DFT results

formula & case & functional & remark & result \\
\hline
the gas-phase ion-pair formation e⁻ + RuH3 → RuH2⁺ (rearranged) + H⁻ + e⁻ & - & PBE0-D3(BJ)//ωB97X-D3(BJ) & not checked against measurements & thermochemical onset at 0 K 9.29 eV \\
AlN(10$\bar{1}$0), outermost Al atoms each bonded to one NH$_2$, outermost N atoms each bonded to one H & reaction N-H* + AlMe2(OiPr) → N-AlMe(OiPr)* + CH4 (first ligand exchange), 0.93 nm² surface cell & rev-vdW-DF2//r²SCAN+rVV10 & r2SCAN+rVV10 missed its lab check on barriers; a higher saddle may lie on the way; other bonds change too & activation barrier relative to the adsorbed state 1.10 eV; transition-state energy relative to the separated reactants -0.40 eV; reverse activation energy from the adsorbed products 2.01 eV \\